Simulation summary

| crystal | symmetry | method | remark | lowest zone-centre optic mode frequency (negative when imaginary) [cm-1] |
|---|---|---|---|---|
| tetragonal Mn₂Bi | P4/nmm | HSE06 | not the ground state | 46.31 |
| hexagonal Ta₄GaGeC₂ | P6̄m2 | PET-OMat-S (machine-learned potential) | - | 62.90 |